Computed values

wurtzite AlSb (space group No. 186) by PET-MAD-S 1.6 (machine-learned potential) -> incompressibility 52 GPa; vs observed: AlSb (zincblende, F-43m): bulk modulus = 58 GPa
Nb-Co-Ni compound NbCo2Ni (space group No. 25) by PET-OMat-S (machine-learned potential) -> incompressibility 179 GPa
B2 AlCo (space group No. 221) by MACE-MPA-0 (machine-learned potential) -> incompressibility 190 GPa; vs observed: bulk modulus = 162 GPa (CsCl type)
S (space group No. 152) by r2SCAN -> incompressibility 12 GPa; vs observed: S (orthorhombic, Fddd): bulk modulus = 7.7 GPa
Al1 Ga1 N1 P1 (space group No. 187) by SevenNet-0 (machine-learned potential) -> incompressibility 114 GPa
C1 Si1 Ta1 Ti1 (space group No. 123) by MACE-MPA-0 (machine-learned potential) -> incompressibility 174 GPa
strontium calcium iron oxide SrCaFe2O6 (space group No. 123) by SevenNet-l3i5 (machine-learned potential) -> incompressibility 122 GPa
Ga3 P2 Sb1 (space group No. 119) by PBEsol -> incompressibility 71 GPa
D022 HfAl3 (space group No. 139) by MACE-MPA-0 (machine-learned potential) -> incompressibility 118 GPa
r-BN by rVV10 -> incompressibility 136 GPa; vs observed: bulk modulus = 33.4 GPa (rhombohedral, energy-dispersive XRD)
NbO (space group Pm-3m) by r2SCAN -> incompressibility 260 GPa
potassium rubidium cadmium fluoride KRbCd2F6 (space group No. 225) by PBE -> incompressibility 54 GPa
InGaS2 (space group P63mc) by LDA -> incompressibility 41 GPa
barium aluminum zirconium oxide BaAl2ZrO6 (space group No. 123) by MACE-MPA-0 (machine-learned potential) -> incompressibility 175 GPa
titanium niobium aluminum carbide Ti3NbAl2C2 (space group No. 187) by SevenNet-l3i5 (machine-learned potential) -> incompressibility 144 GPa
Hg1 S1 Te1 Zn1 (space group No. 160) by Stillinger-Weber (force field) -> incompressibility 65 GPa